First-principles data

When the gas-phase dissociative electron attachment e⁻ + Hdmamp → dmamp⁻ + H (parent molecule: 1-dimethylamino-2-methyl-2-propanol, dmamp: 1-dimethylamino-2-methyl-2-propoxyl radical) is calculated with ωB97M-V//ωB97X-D3(BJ) (remark: not checked against measurements), the thermochemical reaction threshold ΔE(0 K) is 2.52 eV. When a selenium-for-oxygen substitution (Se<sub>O</sub>) in IGZO (InGaZnO<sub>4</sub>) [P2/m] (Ga and Zn ordered in rows, charge +3, spin 1/2, on the O site with 1 Ga and 3 In at a mean 2.15 Å, about C1 symmetry, nucleus: In with 6 O at 2.15 to 2.27 Å, 3.2 Å from the atom with the most spin) is calculated with r²SCAN on HSE06 geometries (remark: this charge is never the stable one; the isotropic part lacks core polarization), the isotropic hyperfine coupling constant a<sub>iso</sub> for ¹¹⁵In is -53.2 MHz and the ¹¹⁵In dipolar hyperfine coupling T (A∥ = A<sub>iso</sub> + 2T) is -1.67 MHz. When Si substituting for Ta in amorphous Ta<sub>4</sub>N<sub>5</sub> (mean over sites) is calculated with PBEsol on r²SCAN geometries (remark: not checked against measurements; a learned potential made the glass; some hops differ from the host atom's; sites were chosen for an easy hop of the host's atom), the solute–vacancy binding energy for an adjacent Ta vacancy (positive = attraction) is 0.30 eV and the activation energy of the vacancy hop relative to that of Ta itself (difference in barriers minus vacancy binding) is -0.62 eV. When an O atom (neighbours In at 2.13 Å (which has 6 O), In at 2.13 Å (5 O), In at 2.21 Å (6 O), In at 2.31 Å (5 O); 2.99 Å from the defect) at an O vacancy holding one H (charge +1; as H on metal; the missing O was bonded to 4 In; nearest metals In at 2.2 Å, In at 2.2 Å, In at 2.4 Å, In at 2.6 Å and In at 3.6 Å) in amorphous In2O3 is calculated with HSE06 on r²SCAN geometries (remark: such values missed their lab check; a learned potential made the glass; includes a lasting rearrangement of the glass; the sign means little, as η is near 1), the oxygen-17 quadrupolar coupling C_Q is 3.01 MHz and the asymmetry parameter of the nuclear quadrupole interaction is 0.92. We ran r²SCAN ΔSCF on r²SCAN+rVV10 geometries on a C atom (in CH3Zn; bonded to 3 H and Zn) of reacted ZnMe2 (split into CH3Zn (on Al and Ni) and CH3 (on Al and Ni)) on bare NiAl(110) (coverage 1.08 per nm²) (remark: not checked against measurements; other products may be lower; the hole is probably overscreened in this small cell) and found that its core-level C 1s binding-energy shift (relative to C bonded to 3 H and Zn in gaseous ZnMe2, after adding the adsorbate-free surface's work function) is -1.56 eV and its final-state (screening) part of the C 1s shift (relative to C bonded to 3 H and Zn in gaseous ZnMe2, after adding the adsorbate-free surface's work function) is -2.05 eV. When gaseous SnCl4(PH3)⁻ (doublet, anion of: tetrachloro(phosphine)tin) is calculated with ωB97X-D3(BJ), the stockholder (Hirshfeld) charge on Sn is 0.33 e, the Hirshfeld q<sub>min</sub>(Cl) is -0.36 e, the highest q<sub>Hirshfeld</sub> among the Cl atoms is -0.29 e, the phosphine Hirshfeld charge is 0.01 e, the Hirshfeld spin density on Sn is 0.40 and the least positive Hirshfeld spin population of any chlorine atom is 0.05. When an ordered monolayer of the phosphonic acid C4H11O3P (R-PO(OH)2 → RPO3H* + H*, R = butyl, H* on a surface anion) on anatase-type TiO<sub>2</sub> with a clean exposed (101) plane (5.17 molecules per nm², 2 per cell) is calculated with r²SCAN+rVV10 on rev-vdW-DF2 geometries (remark: this kind of calculation missed its lab check; such changes were mostly too negative; protons moved, so the layer isn't quite the equation's product), the ΔWF upon coating (vacuum-level offset, band bending not included) is -1.49 eV. When a Zn atom (bonded to 4 O at 1.91 to 2.12 Å) in amorphous Ga-Zn mixed oxide with a molar Ga-to-Zn ratio of 2:1 (defect-free, quenched sample 1) is calculated with LAK on r²SCAN geometries (remark: such values missed their lab check; a learned potential made the glass), the zinc-67 quadrupolar coupling C_Q is 24.7 MHz. When O on C's site next to a vacancy of C in 4H-SiC [P63mc] (4H polytype, charge 0, on the C site with 4 Si at 1.89 Å and the C site with 4 Si at 1.88 to 1.90 Å) is calculated with r2SCAN meta-GGA (remark: the vacancy's electrons may be shared out unevenly), the net atomic charge from Bader analysis for one C atom 3.7 Å from the center of the defect is -2.74 e, the 2-atom average of the C net atomic charge (Bader) at 4.0 Å from the defect center is -2.71 e, the net atomic charge from Bader analysis for one C atom 4.1 Å from the center of the defect is -2.68 e, the 2-atom average of the C net atomic charge (Bader) at 4.3 Å from the defect center is -2.74 e and the net atomic charge from Bader analysis for one C atom 4.7 Å from the center of the defect is -2.71 e. When a substitutional zinc atom (Zn<sub>Si</sub>) in silicon (Si) (net spin 2 μB at charge 0 and 1 μB at charge -1) is calculated with r2SCAN meta-GGA (remark: the spin is unsure), the ΔQ (0/-1) is 0.91 amu^½ Å and the max. atomic displacement, 0/-1 is 0.05 angstrom. When aqueous [ReO3(O2)]⁻ (roughly trigonal bipyramidal, singlet, ligand bound by 2 O; ligand, in any protonation state: peroxide) is calculated with ωB97M-V/SMD//B3LYP-D4 with no outer waters, the lowest Wiberg bond order from Re to the ligand's O is 0.55, the highest Wiberg bond order from Re to the ligand's O is 0.62, the minimum Wiberg index of the Re=O bonds is 1.41 and the max WBI(Re–O<sub>oxo</sub>) is 1.48. We ran PBEsol on r²SCAN+rVV10 geometries on perovskite-structured CaHfO<sub>3</sub> ((110) film at +2% biaxial strain, space group Pnma, pseudocubic axes a ≤ b) (remark: not checked against measurements) and found that its average Born effective charge of O along the a axis is -2.70 e, its site-averaged b-axis Born effective charge of oxygen is -2.70 e and its mean O Born charge Z* parallel to the c axis is -2.63 e. We ran r2SCAN meta-GGA on dimolybdenum nitride (Mo<sub>2</sub>N) [I4<sub>1</sub>/amd] (r2SCAN structure) (remark: the lattice has imaginary phonons at 295 K in one or more functionals) and found that its ⟨v<sub>F</sub>⟩ is 4.59 ×10⁵ m/s. When an O atom (bonded to 1 Ga and 2 Zn; 2.67 Å from the defect) at an O vacancy holding one H (charge +1; as H on metal; the missing O was bonded to 1 In and 3 Ga; nearest metals Ga at 1.6 Å, Ga at 2.3 Å, In at 2.4 Å, Ga at 2.5 Å and Ga at 3.1 Å) in a-In–Ga–Zn–O with cation ratio In:Ga:Zn = 1:3:2 is calculated with r2SCAN meta-GGA (remark: such values missed their lab check; a learned potential made the glass; the sign means little, as η is near 1), the oxygen-17 quadrupolar coupling C_Q is -4.17 MHz and the asymmetry parameter of the nuclear quadrupole interaction is 0.90. When (cyclopentadienyl)tris(dimethylamido)hafnium adsorbed on a full inhibitor layer of benzotriazole (bound by benzotriazole → C6H5N3*; 1.9 per nm²), less one molecule per cell, on clean ruthenium (0001) surface (1.57 nm² cell) is calculated with rev-vdW-DF2//r²SCAN+rVV10 (remark: not checked against measurements), the energy of molecular adsorption, with negative values meaning bound is -1.17 eV. When an O atom (bonded to 1 In and 3 Zn at 1.99 to 2.11 Å) in amorphous In-Zn mixed oxide with a molar In-to-Zn ratio of 1:3 (defect-free, quenched sample 2) is calculated with r²SCAN with semicore states (remark: such values missed their lab check; a learned potential made the glass), the oxygen-17 quadrupolar coupling C_Q is 1.54 MHz. When one H2 molecule in a-SiCN:H (21 at.% H, Si<sub>46</sub>N<sub>32</sub>C<sub>26</sub>H<sub>28</sub>) (at one cell's bottleneck, in a ring of 8 Si, 4 C and 4 N atoms, centred 1.62 Å from the nearest atom of the undisturbed glass, closest contact H to H 1.57 Å) is calculated with transition-state theory on r²SCAN+rVV10 (remark: not checked against measurements; the glass is a bond-switching model; for the intact gas, which may also react with the glass; uncertain by an order of magnitude or more; a real film may be far more permeable), the log10 P at 25 °C for that cell (dilute-gas permeability P in mol/(m·s·Pa)) is -24.8, the log10 P at 200 °C for that cell (dilute-gas permeability P in mol/(m·s·Pa)) is -20.5 and the log10 P at 400 °C for that cell (dilute-gas permeability P in mol/(m·s·Pa)) is -18.3. We ran r²SCAN+rVV10 on a surface Cu atom (bonded to 9 Cu, and to I of the adsorbate; level with the adsorbate-free surface's top heavy atom; one of 9 alike) beside reacted SiI4 (split into ISi (on Cu) and 3 × I (on Cu)) on bare Cu(111) (coverage 1.14 per nm²) (remark: other products may be lower) and found that its length of the shortest copper–copper bond is 2.48 angstrom, its largest bond length d(Cu–Cu) is 2.54 angstrom and its copper–iodine bond distance to the adsorbate is 2.66 angstrom. When the reaction Si-O + HF → Si-F + H-O of one molecule with one Si-O bond in glassy MgSiO<sub>3</sub> (at one 1.62 Å bond picked as typical, with the attacked Si bonded to 4 O, and the leaving O to 1 Si and 2 Mg at angles of 98° and 130° to the bond) is calculated with PBE0-D3(BJ) on r²SCAN+rVV10 geometries (remark: the same calculation in r2SCAN+rVV10 missed its lab check on reaction energies; a learned potential made the glass; other bonds change too; the search is unsure in glasses with a metal), the reaction energy relative to the gas-phase molecule and the pristine glass (negative = exothermic) is -0.04 eV. We ran ωB97M-V//ωB97X-D3(BJ) on gaseous TaO(NH2) (name: amidooxotantalum) (remark: spin-contaminated) and found that its weight of Ta-centered 6s orbitals in the vertical-ionization hole orbital is 58 %, its weight of Ta-centered 5d orbitals in the vertical-ionization hole orbital is 32 %, its share of the vertical-ionization hole orbital not accounted for by the isolated atoms' occupied shells is 7 % and its √⟨r²⟩ of the orbital emptied upon vertical ionization is 1.7 angstrom. When gaseous YCl2(NCO)⁻ (doublet, anion of: dichloro(isocyanato)yttrium) is calculated with ωB97X-D3(BJ), the center–ligand internuclear distance R(Y–Cl) is 2.508 angstrom, the r(Y-N) is 2.214 angstrom, the Cl–Y–Cl angle is 115 deg, the smallest chlorine–yttrium–nitrogen angle is 113 deg and the max. bond angle Cl-Y-N is 114 deg. When a (031) twin in C54-type TiSi<sub>2</sub> (with a the shortest axis and c the longest) is calculated with r2SCAN meta-GGA (remark: not checked against measurements), the W<sub>sep</sub> (work of separation) is 3.29 J m-2. When the reaction [CH3O3S]* + HfCl4 → Cl* + [CH3O3S]HfCl3 at a full inhibitor layer of methanesulfonic acid (bound by MeSO3H + NH2* → CH3SO3* + NH3; 3.4 per nm²) on a-Si<sub>3</sub>N<sub>4</sub> with 4.3 NH<sub>2</sub>/nm² and 4.3 NH/nm² (1.16 nm² cell, gas at 10 Pa) is calculated with transition-state theory on optB88-vdW//r²SCAN+rVV10 (remark: not checked against measurements; from a constrained structure, not a true saddle; its edge-sharing tetrahedra may be unusually reactive; one patch of a glass that a learned potential made; the slab has a lower form; with estimated vibrations), the Arrhenius activation energy for reaction from the adsorbed state (250 °C) is 2.00 eV, the log10(k/s⁻¹) from the adsorbed state at 250 °C is -6.1, the log10 of the rate constant of the reverse reaction in s⁻¹ at 250 °C is 1.4 and the base-10 logarithm of the reactive sticking coefficient, 250 °C is -10.4. We ran r²SCAN+rVV10 with PBEsol's Born charges and ε∞ on perovskite-structured GdScO<sub>3</sub> ((001) film at +3% biaxial strain, space group Cc, pseudocubic axes a ≤ b, single domain at 0 K and fixed strain) (remark: not checked against measurements) and found that its minimum principal static relative permittivity is 18.1, its intermediate principal static relative permittivity is 19.8 and its largest eigenvalue of the static dielectric tensor is 21.3. Measurements on WSi2 (I4/mmm) find a work function of 4.62 eV. We ran r²SCAN+rVV10//rev-vdW-DF2 on a (211)-oriented surface of tungsten disilicide (WSi<sub>2</sub>) [I4/mmm] (outer planes as cut: Si/W/Si/Si at depths of 0.0/0.5/1.0/1.4 Å, axes: 3.2 × 3.2 × 7.9 Å) (remark: not checked against measurements) and found that its electron work function is 4.7 eV. When TaFeP [Pnma] (r2SCAN structure, axes b < a < c) is calculated with HSE06 + Boltzmann transport with a constant mean free path (remark: the same calculation in r2SCAN missed its lab check), the apparent Hall density at T = 295 K based on the magnitude of the average R<sub>H</sub> is 3.48 ×10²² cm⁻³ and the Hall mobility per nm of mean free path at 295 K is 0.474 cm² V⁻¹ s⁻¹. When the aqueous cleavage of the In-P bond of InCl2(H2O)-PH2 (a cluster model of InP) by HF (3 further explicit waters, etchant at 1 mol/L, a path on which the metal first binds the new group) is calculated with ωB97M-V/SMD//B3LYP-D4 (remark: this method missed its lab check; includes the metal's uptake of water; the metal may hold too few waters), the relative electronic energy of the product complex (separated reactants set to zero) is -53.7 kJ/mol. When wurtzite Al0.75Sc0.25N with Ga on 25% of the cation sites (stress-free, one quasi-random Al24Sc12Ga12N48 cell) is calculated with r²SCAN+rVV10 (remark: this method missed its lab check), the thickness-mode electromechanical coupling coefficient kt² is 11.7 %. When a shorted capacitor of polar (Pca21) Hf0.5Zr0.5O2 (001) between W(110) electrodes (8 cation planes thick, ordered alloy, bcc W strained to fit the film, abrupt single-domain model, polarization counted from cubic fluorite, with Ta in place of all the outermost cations and 1/2 O added for each outermost cation at its top interface, at the top electrode) is calculated with LDA on r²SCAN+rVV10 geometries (remark: the same calculation in r2SCAN+rVV10 missed its lab check; includes any change in the interface's bonding), the n-type SBH difference between polarization states (away from minus toward the electrode) is 0.68 eV. We ran rev-vdW-DF2 with spin-orbit coupling on the polar AbA BcB configuration of parallel bilayer MoS<sub>2</sub> (under a vertical pressure of 0.5 GPa, sites lettered from the bottom, anions in capitals) (remark: not checked against measurements) and found that its energy of the valence band top at the Gamma point measured from the vacuum level above is -5.693 eV, its layer 1 contribution to the VBM (layers counted from the bottom) is 46 %, its layer 2 contribution to the VBM (layers counted from the bottom) is 54 %, its E<sub>CBM</sub> at wave vector 0.53 × ΓK w.r.t. the vacuum above the top surface is -4.507 eV, its layer-projected weight of the conduction band minimum (CBM) on layer 1 from the bottom is 63 % and its layer-projected weight of the conduction band minimum (CBM) on layer 2 from the bottom is 37 %. We ran r²SCAN+rVV10//rev-vdW-DF2 on CHNH<sub>2</sub>* dissociation to NH<sub>2</sub>* and CH* on the Si termination of ZrSi<sub>2</sub>(021) (c < a < b setting) (remark: not checked against measurements) and found that its surface reaction energy ΔE, each adsorbate in its own cell is -1.65 eV. When a ruthenium-for-zirconium substitution (Ru<sub>Zr</sub>) in monoclinic zirconium oxide (net spin 1 μB at charge -3 and 0 μB at charge -4, in a metastable form at charge -3) is calculated with DD-r²SCAN (remark: one charge is never the lowest (negative U); a lower electronic state was found; such values missed their lab check), the vertical optical ionization energy, electron to the conduction band, initial charge state -4 is 2.59 eV.